Formula  Space group  System  Method  Result
Ca₂AgBiS₄  P2/m  same cell size and shape as Ca₂AgBiSe₄  PET-MAD-S 1.6 (machine-learned potential)  shear modulus (Hill average) 17.56 GPa; Young's modulus (Hill average) 45.80 GPa; Poisson's ratio (Hill average) 0.304; longitudinal speed of sound in a polycrystal 3.847 km/s; transverse speed of sound in a polycrystal 2.041 km/s; elastic Debye temperature 229.6 K
Pd₃Ag₂Sn  Cmmm  -  PET-OMat-S (machine-learned potential)  shear modulus (Hill average) 41.01 GPa; Young's modulus (Hill average) 110.5 GPa; Poisson's ratio (Hill average) 0.348; longitudinal speed of sound in a polycrystal 4.057 km/s; transverse speed of sound in a polycrystal 1.961 km/s; elastic Debye temperature 255.4 K
Nb₃Ru₆AlAg₂  Immm  -  PBEsol  shear modulus (Hill average) 72.08 GPa; Young's modulus (Hill average) 196.5 GPa; Poisson's ratio (Hill average) 0.363; longitudinal speed of sound in a polycrystal 5.644 km/s; transverse speed of sound in a polycrystal 2.615 km/s; elastic Debye temperature 357.1 K
Ru₅Ni₂Si₄  P3m1  -  PET-OMat-S (machine-learned potential)  shear modulus (Hill average) 51.85 GPa; Young's modulus (Hill average) 144.3 GPa; elastic constant C11 333.9 GPa; elastic constant C12 198.1 GPa; elastic constant C13 152.5 GPa; elastic constant C33 321.1 GPa